Task: estimate the HSE06+D3(BJ) result for triclinic C₇H₅Br₂NO₂ (P-1) (under uniaxial strain of -3% in the [001] direction).
Answer: calculated band gap Eg 3.69 eV